Simulation summary

Formula; Symmetry; System; Functional; Remark; Electron affinity χ [eV]; lab value
Pb3Sn2S3Se2; I4mm; (110) surface, 5.9 Å film; r2SCAN meta-GGA; -; 2.78; -
HgZnSSe; P222₁, no. 17; (110) facet, 8.1 Å slab; AM05; -; 4.00; -
In2GaTeSe2; Cm; sheet, 1 layer; HISS; doubtful; 3.75; -
HfPt₂S₆; R-3, no. 148; nanosheet, 3L; optB88-vdW; -; 4.84; -
CdHg₄Te₅; Imm2, no. 44; (010) facet, 11.5 Å slab; DFT (PBEsol); -; 4.28; -
K2HgTe2; C2/m; (010) surface, 10.6 Å film; r2SCAN meta-GGA; -; 2.75; -
tetragonal hafnium(IV) oxide; -; (101) facet, 8.8 Å slab; HISS+SOC; -; 1.61; HfO2 (phase not stated): electron affinity = 2.7 eV
tetragonal magnesium difluoride; -; (100) facet, 13.9 Å slab; r2SCAN meta-GGA; -; 2.47; -
Tl₂CdGeS₄; I-42m, no. 121; (100) facet, 3.8 Å slab; DFT-LDA; -; 4.92; -
AcCN2F; P21/m; (010) surface, 6.2 Å film; mBEEF; -; 1.30; -
ZrTiSnS₆; R3, no. 146; nanosheet, 2L; r2SCAN+D3(BJ); doubtful: the cells may differ in a second way, such as a distortion that only some of them made, so their differences needn't come from the stated change; 5.92; -
KLi₂F₃; I4/mmm, no. 139; (100) facet, 7.5 Å slab; r2SCAN meta-GGA; -; 0.55; -